Computed values

With PBEsol, we obtain for SnSiP2 in I-42d a near-Fermi-level density of states (DOS, window half-width ≈ 0.2 eV) of 0.120 states/eV per atom.
With OFR2, we obtain for MnFe4PdPt2 in Pmmm a near-Fermi-level density of states (DOS, window half-width ≈ 0.2 eV) of 0.640 states/eV per atom, a near-E_F spin polarization of -45.54 % and a maximum site-projected spin moment of 3.631 Bohr magnetons.
Calculations on Ni2AuIn4 in R-3m with HSE06 yield a near-Fermi-level density of states (DOS, window half-width ≈ 0.2 eV) of 0.358 states/eV per atom.
With optB88-vdW, we obtain for AgAl2S4 in P-42m (+1.5% biaxial strain in (001), no Poisson relaxation) a near-Fermi-level density of states (DOS, window half-width ≈ 0.2 eV) of 0.641 states/eV per atom, a strain energy of 3.597 meV atom⁻¹ and an average in-plane stress (σ_xx + σ_yy)/2 (tensile > 0) of 1.578 GPa.
With r2SCAN, we obtain for Hf2C in P-3m1 a near-Fermi-level density of states (DOS, window half-width ≈ 0.2 eV) of 0.617 states/eV per atom, an average band velocity magnitude at E_F of 3.644 10⁵ m/s, a polycrystalline shear modulus in the Voigt-Reuss-Hill approximation of 63.85 GPa, a polycrystalline Young's modulus (Hill) of 167.4 GPa, a stiffness matrix element C11 of 341.9 GPa and a stiffness matrix element C12 of 67.81 GPa.
With LDA, we obtain for NbPtSSe3 in P3m1 a near-Fermi-level density of states (DOS, window half-width ≈ 0.2 eV) of 0.513 states/eV per atom.
Calculations on PdInF6 in P-1 (ε_[100] = -2.4%, uniaxial) with r2SCAN (remark: doubtful: the average over energy may be far from the value at the Fermi level itself, and can even change the other way) yield a near-Fermi-level density of states (DOS, window half-width ≈ 0.2 eV) of 0.595 states/eV per atom.
With r2SCAN, we obtain for FeCoPt5 in R3m (ε_[0001] = +0.5%, uniaxial) a near-Fermi-level density of states (DOS, window half-width ≈ 0.2 eV) of 0.814 states/eV per atom, a near-E_F spin polarization of -30.38 % and a maximum site-projected spin moment of 3.212 Bohr magnetons.